Calculated properties

Q: What does r²SCAN give for the Sb_{Sn} defect in YIn₂SnSe₄ [P2/m] (site fraction 1/4)?
A: The density of electronic states g(E) within roughly 0.4 eV on either side of the Fermi level is 0.230 states/eV per atom.

Q: What does r²SCAN+D3(BJ) give for the Zr_{Ta} defect in 2H-tantalum diselenide [P6₃/mmc] (x_Zr = 7.14%) (remark: doubtful: the cells may differ in a second way, such as a distortion that only some of them made, so their differences needn't come from the stated change)?
A: The density of electronic states g(E) within roughly 0.4 eV on either side of the Fermi level is 0.552 states/eV per atom.

Q: What does GGA-PBEsol give for the Cr_{V} defect in D022 vanadium trialuminide [I4/mmm] (site fraction 1/9)?
A: The density of electronic states g(E) within roughly 0.4 eV on either side of the Fermi level is 0.319 states/eV per atom, the degree of spin polarisation around EF is 8.34 %, the net magnetic moment of the simulation cell (spin only) is 0.343 μB and the maximum local spin moment is 0.511 μB.

Task: estimate the optB88-vdW result for a neutral vanadium antisite on the Ru site in V₂Ru₃Ir₃ [P-6m2] (24-atom simulation cell).
Answer: density of electronic states g(E) within roughly 0.4 eV on either side of the Fermi level 0.883 states/eV per atom

Task: estimate the r²SCAN result for the Se_{As} defect in Cu₃AsS₄ [P-43m] (site fraction 1/4).
Answer: density of electronic states g(E) within roughly 0.4 eV on either side of the Fermi level 0.396 states/eV per atom

Q: What does HSEsol give for the Vac_{Zr}⁰ defect (site 1 of 3) in HfZr₃NbN₅ [R3m] (30-atom simulation cell)?
A: The density of electronic states g(E) within roughly 0.4 eV on either side of the Fermi level is 0.269 states/eV per atom.

Task: estimate the HSEsol result for a neutral Ti-on-Ir antisite in TiIrP [Pnma] (24-atom cell).
Answer: density of electronic states g(E) within roughly 0.4 eV on either side of the Fermi level 0.335 states/eV per atom

Q: What does SCAN+rVV10 give for a neutral H interstitial in Nb2Ti3C5 [C2/m] (30-atom cell)?
A: The density of electronic states g(E) within roughly 0.4 eV on either side of the Fermi level is 0.278 states/eV per atom.

Task: estimate the r²SCAN result for the Vac_{Si}⁰ defect (5-fold site) in Ca₂Pt₄SnSi₃ [P-4m2] (30-atom simulation cell).
Answer: density of electronic states g(E) within roughly 0.4 eV on either side of the Fermi level 0.393 states/eV per atom

Q: What does SCAN+rVV10 give for a neutral Pd vacancy (site 1 of 3) in MnPd5 [Amm2] (36-atom cell)?
A: The density of electronic states g(E) within roughly 0.4 eV on either side of the Fermi level is 1.089 states/eV per atom, the net magnetic moment of the simulation cell (spin only) is 0.064 μB and the maximum local spin moment is 4.169 μB.

Task: estimate the r²SCAN result for the In_{Mg} defect in Ba₂SrMg [P4/mmm] (site fraction 1/8).
Answer: density of electronic states g(E) within roughly 0.4 eV on either side of the Fermi level 1.156 states/eV per atom

Task: estimate the TM result for the B_{C} defect in ZrTiCSe [P6₃mc] (site fraction 1/8).
Answer: density of electronic states g(E) within roughly 0.4 eV on either side of the Fermi level 0.283 states/eV per atom

Task: estimate the r²SCAN result for Au substituting for Cu in ScCuGa2 [Cmcm] (1 in 8).
Answer: density of electronic states g(E) within roughly 0.4 eV on either side of the Fermi level 0.367 states/eV per atom

Task: estimate the optB88-vdW result for Hf₂Pt₉Sb [P4/mmm].
Answer: density of electronic states g(E) within roughly 0.4 eV on either side of the Fermi level 0.409 states/eV per atom

Q: What does SOGGA give for MgHgCu8P4 [C2/m] (remark: doubtful: the cells may differ in a second way, such as a distortion that only some of them made, so their differences needn't come from the stated change)?
A: The density of electronic states g(E) within roughly 0.4 eV on either side of the Fermi level is 0.250 states/eV per atom.

Q: What does r²SCAN give for the Na_{Ti} defect (7-fold site) in Ti₅Se₄ [I4/m] (x_Na = 10%)?
A: The density of electronic states g(E) within roughly 0.4 eV on either side of the Fermi level is 0.748 states/eV per atom.

Q: What does LDA give for Na2CoS2 [Ibam]?
A: The density of electronic states g(E) within roughly 0.4 eV on either side of the Fermi level is 0.783 states/eV per atom, the degree of spin polarisation around EF is -18.99 % and the maximum local spin moment is 1.681 μB.

Task: estimate the r²SCAN result for Ti₅Zn₂Al [I4/mmm].
Answer: density of electronic states g(E) within roughly 0.4 eV on either side of the Fermi level 0.964 states/eV per atom

Q: What does r²SCAN give for the Vac_{Zn}⁰ defect (13-fold site) in Au₂CuZn₄ [R-3m] (28-atom simulation cell)?
A: The density of electronic states g(E) within roughly 0.4 eV on either side of the Fermi level is 0.259 states/eV per atom.

Task: estimate the HISS result for the Zr_{Sc} defect (8-fold site) in Sc₅Si₃ [P6₃/mcm] (site fraction 1/30).
Answer: density of electronic states g(E) within roughly 0.4 eV on either side of the Fermi level 0.412 states/eV per atom

Task: estimate the r²SCAN result for Ti₂Fe₂Co₇Au [P1] (middle dopant–dopant configuration) (remark: doubtful).
Answer: density of electronic states g(E) within roughly 0.4 eV on either side of the Fermi level 0.889 states/eV per atom, degree of spin polarisation around EF -49.39 %, net magnetic moment of the simulation cell (spin only) 31.14 μB, maximum local spin moment 3.178 μB and energy of the pair relative to the two isolated defects -0.651 eV

Q: What does BLYP give for delta-molybdenum mononitride [P6₃mc]?
A: The density of electronic states g(E) within roughly 0.4 eV on either side of the Fermi level is 0.390 states/eV per atom.

Task: estimate the HSE result for the Mg_{Co} defect in Ba₂CoZnN [P4/mmm] (site fraction 1/6).
Answer: density of electronic states g(E) within roughly 0.4 eV on either side of the Fermi level 0.513 states/eV per atom

Q: What does LDA give for Rb₂Mo₃As₃ [P-6m2]?
A: The density of electronic states g(E) within roughly 0.4 eV on either side of the Fermi level is 0.550 states/eV per atom.